DFT results

compound & system & functional & remark & BE(Ru 3d5/2) relative to the Fermi edge with single-line experimental calibration [eV] & Ru 3d5/2 binding energy shift relative to the substrate peak [eV] \\
\hline
adsorbate-free Ru (0001) facet & surface Ru atom (bonded to 9 Ru, and to Ti of the adsorbate; level with the adsorbate-free surface's top heavy atom; one of 2 alike) beside the adsorbed product of the step TiCl3* → TiCl2* + Cl* (earlier: TiCl4 dissociates at its bond to Cl), coverage 0.99 per nm² & PBEsol ΔSCF on r²SCAN+rVV10 geometries & its lab check passed, but had no case like this; the product may have lower forms & 279.62 & -0.37 \\